DFT results

Compound & Case & Method & Remark & Mean reaction energy (from zero up to this coverage) [eV] \\
\hline
initially bare Cu(110), after adsorbing 2.8 N per nm² & reaction NH3(g) → N(surface) + 3/2 H2(g), 0.72 nm² cell & RPBE//r²SCAN+rVV10 & r2SCAN+rVV10 missed its lab check & 2.13 \\
anatase TiO$_{2}$(101) following replacement of oxygen by bromine on the bare surface, 1.7 O/nm² removed and 2 Br added per O & reaction O(surface) + Br2(g) → 2 Br(surface) + 1/2 O2(g), 1.16 nm² surface cell & rev-vdW-DF2//r²SCAN+rVV10 & not checked against measurements & 0.62 \\